DFT results

## pyrite IrO₂
HSE12+SOC results
density of states within about 0.4 eV of the Fermi energy: 0.402 states/eV per atom

## NbPt₃S₃Se₅ [#156], +1.5% axial strain in the [0001] direction
DFT (r2SCAN) results
density of states within about 0.4 eV of the Fermi energy: 0.292 states/eV per atom

## Hf₃NbN₄ [#47]
DFT (PBEsol) results
density of states within about 0.4 eV of the Fermi energy: 0.323 states/eV per atom

## ζ-Mn₂N
HSE03 results
remark: doubtful: it relaxed to a cell whose proportions differ from the given one's by over 8%
density of states within about 0.4 eV of the Fermi energy: 0.152 states/eV per atom
spin polarisation near the Fermi level: -62.96 %
maximum atom-resolved spin moment: 4.118 Bohr magnetons
experimental value: ordered moment 1.6 μB (orthorhombic, for Mn, 120 K)

## Sr2Mo3O8 [C2/m], on the lattice of Sr2Ti3O8
DFT (r2SCAN) results
remark: doubtful: a control may not isolate what it is meant to, or may not be quite as described
density of states within about 0.4 eV of the Fermi energy: 0.565 states/eV per atom

## MoSn2 [P6222]
DFT (r2SCAN) results
density of states within about 0.4 eV of the Fermi energy: 0.440 states/eV per atom

## Co₃Ni₅Ge₄ [#156]
BEEF-vdW results
remark: doubtful: a missing or small moment may come from starting with too little spin, or none
density of states within about 0.4 eV of the Fermi energy: 0.767 states/eV per atom

## Fe₃CoPtNi₇ [#47], under biaxial strain of -0.5% in the (001) plane
HSE12s results
density of states within about 0.4 eV of the Fermi energy: 0.236 states/eV per atom
spin polarisation near the Fermi level: -27.16 %
maximum atom-resolved spin moment: 3.557 Bohr magnetons

## ordered NbMo₂.₅W₂.₅ [#13], (001)-plane biaxial strain: +1%, cell clamped out of plane
HISS results
density of states within about 0.4 eV of the Fermi energy: 0.330 states/eV per atom
strain energy per atom: 6.936 meV per atom
mean in-plane normal stress in the tension-positive convention: 6.828 GPa

## ScVTa₂O₈ [#3]
DFT (PBEsol) results
density of states within about 0.4 eV of the Fermi energy: 0.303 states/eV per atom
spin polarisation near the Fermi level: 99.96 %
maximum atom-resolved spin moment: 1.742 Bohr magnetons

## NbS₂ [#205]
HISS results
density of states within about 0.4 eV of the Fermi energy: 0.551 states/eV per atom

## In₄SiS₃ [#13]
v2-sregTM results
density of states within about 0.4 eV of the Fermi energy: 0.241 states/eV per atom

## ReWCr₁₀ [#2]
DFT (r2SCAN) results
density of states within about 0.4 eV of the Fermi energy: 0.758 states/eV per atom

## Hf₄Zn₂Sn₅ [#10]
hybrid DFT (HSE06) results
density of states within about 0.4 eV of the Fermi energy: 0.459 states/eV per atom

## ZrMn2Pd9 [P4/mmm]
TASK results
density of states within about 0.4 eV of the Fermi energy: 0.609 states/eV per atom
spin polarisation near the Fermi level: -5.49 %
maximum atom-resolved spin moment: 4.280 Bohr magnetons

## Ga₃B₃As₄Sb₂ [#156], keeping the Al₃B₃As₄Sb₂ lattice
DFT (r2SCAN) results
density of states within about 0.4 eV of the Fermi energy: 0.105 states/eV per atom

## Ga₂AlN₂As [#186]
MVS results
density of states within about 0.4 eV of the Fermi energy: 0.133 states/eV per atom

## Mo₃TaSe₈ [#164]
r2SCAN+rVV10 results
density of states within about 0.4 eV of the Fermi energy: 0.488 states/eV per atom

## Ca2CrP3 [P-1]
DFT (PBEsol) results
density of states within about 0.4 eV of the Fermi energy: 0.467 states/eV per atom
Voigt–Reuss–Hill shear modulus: 30.71 GPa
E_Hill: 76.85 GPa
VRH Poisson's ratio: 0.251
longitudinal wave speed cL in a polycrystal: 5.332 km s⁻¹
vt (polycrystal): 3.073 km s⁻¹

## FeIr₄ [#12], under biaxial strain of -3% in the (001) plane
DFT (LDA) results
density of states within about 0.4 eV of the Fermi energy: 0.989 states/eV per atom
maximum atom-resolved spin moment: 1.859 Bohr magnetons

## InGa₆As₅Bi₂ [#44], under biaxial strain of +1.5% in the (001) plane
DFT (r2SCAN) results
density of states within about 0.4 eV of the Fermi energy: 0.058 states/eV per atom
strain energy per atom: 3.159 meV per atom
mean in-plane normal stress in the tension-positive convention: 1.338 GPa

## Ru₂Co₃Ni [#6], at a pressure of 3 GPa
DFT (r2SCAN) results
density of states within about 0.4 eV of the Fermi energy: 1.022 states/eV per atom
spin polarisation near the Fermi level: -26.75 %
maximum atom-resolved spin moment: 1.924 Bohr magnetons

## VGa₄ [#229]
DFT (LDA) results
density of states within about 0.4 eV of the Fermi energy: 0.825 states/eV per atom
spin polarisation near the Fermi level: -8.31 %
maximum atom-resolved spin moment: 0.251 Bohr magnetons

## Cd₆SnS₃Se₄ [#8], under biaxial strain of -2% in the (001) plane
BLYP results
density of states within about 0.4 eV of the Fermi energy: 0.073 states/eV per atom